Compound, Space group, Case, Theory, Remark, Conduction band minimum below the vacuum level [eV], measured
columbite TiO₂, -, "(001)-oriented surface, 9.8 Å thick film", PBE+U, -, 4.11, TiO2 (phase not stated): electron affinity 3.9 eV
Cd₂MgSe₃, "I4̄m2, No. 119", "(100)-oriented surface, 6.4 Å thick film", HSE06@PBE, -, 3.69, -
LiH, "Fm3̄m, No. 225", "(110)-oriented surface, 9.8 Å thick film", HSE03, -, 1.06, -
ZnZrO₃, "R3c, No. 161", "(112̄0)-oriented surface, 5.3 Å thick film", DFT (PBEsol), -, 3.71, -
ordered Ga₀.₅Al₀.₅As₀.₅Sb₀.₅, "P3m1, No. 156", "(112̄0)-oriented surface, 8.4 Å thick film", PBE+D3(BJ), -, 3.71, -
CdHgSSe, R3m, "(11-20) surface, 4.2 Å film", DFT (PBE), -, 3.76, -
BeCd4Se2Te3, Cm, "(010) surface, 8.6 Å film", r2SCAN meta-GGA, -, 3.77, -
K₂HgO₂, "I4/mmm, No. 139", "(100)-oriented surface, 5.8 Å thick film", revPBE+D3(BJ), -, 2.37, -
PbI2, P63mc, "sheet, 2 layers", PBEsol+D3(BJ), -, 3.93, -
Al₆As₄SbP, "Cm, No. 8", "(010)-oriented surface, 18.4 Å thick film", PBEsol+D3(BJ), -, 4.44, -
β-SnF₂, -, "(001)-oriented surface, 8.2 Å thick film", DFT (PBEsol), "doubtful: the cells may differ in a second way, such as a distortion that only some of them made, so their differences needn't come from the stated change", 2.19, -
ordered In₀.₅Ga₀.₅S₀.₅Se₀.₅, -, "neutral S vacancy defect (Vac_S) in a sheet, 36-site supercell", DFT (PBEsol), doubtful, 4.38, -